Computed values

defect chalcopyrite CdGa2Te4 in I-4, neutral Cd vacancy, 35-atom cell
functional: DFT-r2SCAN
remark: doubtful
net spin moment of the cell: 0.250 μB
largest spin moment on one atom: 0.025 μB

ordered In0.5Ga0.5S0.5Te0.5 (100) in Pmn2_1, 8.2 Å thick film
functional: DFT-PBEsol
surface energy: 0.2 J/m²

Hf3Se5Te in Cm, sheet, 1 layer
functional: PET-MAD-S 1.6 (machine-learned potential)
remark: doubtful: it includes the strain energy of another functional's geometry
formation energy: -1.4 eV per atom

CdPO3, isolated sheet
functional: DFT-PBEsol
lattice constant a: 5.293 Å
mean distance to the nearest neighbour: 1.722 Å
height between the outermost atoms: 2.803 Å
mean distance from P to its 3 nearest neighbours: 1.563 Å

dhcp Al in P63/mmc, (0001) surface, 7.1 Å film
functional: SCAN
surface energy: 0.9 J/m²
experimental value: Al (Fm-3m): mean surface energy 1.08 J/m² (polycrystal)

Hf3Rh3SiGe2 in P-6
functional: PET-MAD-S 1.6 (machine-learned potential)
remark: doubtful: the cell and its end members may not have kept one structure
energy of mixing from HfRhGe and HfRhSi in the P-62m structure: -2.398 meV/atom

GeSi2C2Sn in P3m1, B substituting for C (next to 3 Si and 1 Sn), 1 in 8
functional: DFT-PBEsol
density of states within about 0.4 eV of the Fermi level: 0.107 states/eV per atom

Heusler TiNi2Al, neutral Al_Ni, supercell size: 32 atoms
functional: WC
density of states within about 0.4 eV of the Fermi level: 0.713 states/eV per atom

GeCu2O4 in I-42m
functional: MACE-MPA-0 (machine-learned potential)
formation energy: -1.1 eV per atom

HfZrTi2O8 in P2
functional: TPSS
remark: doubtful: it includes the strain energy of another functional's geometry
energy of mixing from HfTiO4 and ZrTiO4 in the P2/c structure: 0.136 meV/atom

ordered SrZr0.5Ti0.5O3 in P4/m
functional: DFT-PBEsol
transverse speed of sound in a polycrystal: 4.389 km/s
elastic Debye temperature: 619.3 K

MnZnS2 (11-20) in P3m1, 3.8 Å thick film
functional: DFT (LDA)
remark: not the ground state
electron affinity: 4.3 eV